Formula; Symmetry; Case; Method; Remark; E_f [eV]
CdHg3S2Te2; Amm2; neutral S-on-Te antisite (next to 4 Hg), 32-atom cell, from the pure elements; HSE; doubtful: it includes the strain energy of another functional's geometry; 0.1
LaCu2Sb2S2O4; I4/mmm; neutral Cu vacancy, 44-atom cell, from the pure elements; rVV10; -; 0.8
tetragonal WNb; P4/nmm, tetragonal; neutral vacant tungsten site (Va_W), W-rich limit, 32-atom supercell; MACE-MPA-0 (machine-learned potential); -; 3.5
cubic InPtZr6; Pm-3, cubic; neutral vacant indium site (Va_In), 32 atoms per supercell, pure elements as reference; HSE; doubtful: it includes the strain energy of another functional's geometry; 4.0
NbPd6Zn; P4/mmm; neutral Zn vacancy, 32-atom cell, from the pure elements; MACE-MPA-0 (machine-learned potential); -; 2.2
hexagonal Sn2CoZr6; P-62m, hexagonal; neutral vacant tin site (Va_Sn), 27 atoms per supercell, pure elements as reference; GGA-PBEsol; -; 3.5
CaWO4; C2/c; neutral W vacancy, 24-atom cell, from the pure elements; GGA-PBEsol; -; 12.2
monoclinic Zn2Cd2Mg3O7; Cm, monoclinic; neutral cadmium on the zinc site (Cd_Zn) (site 2 of 2), 42 atoms per supercell, pure elements as reference; r2SCAN+D3(BJ); doubtful: it includes the strain energy of another functional's geometry; 1.1
LaSnSe; P4/nmm; neutral Sn-on-La antisite, 24-atom cell, from the pure elements; GGA-PBEsol; -; 3.9
rhombohedral Sn3GeSi2N8; R3m, rhombohedral; neutral tin on the silicon site (Sn_Si) (4-fold site), 28 atoms per supercell, pure elements as reference; r²SCAN; -; 2.2
monoclinic Ni2HfSi3; C2/m, monoclinic; neutral hafnium self-interstitial (Hf_i), 48 atoms per supercell, pure elements as reference; GGA-PBEsol; -; 3.5
Ti4InSbN2; P-6m2; neutral In vacancy, 32-atom cell, from the pure elements; LDA; doubtful: it includes the strain energy of another functional's geometry; 2.4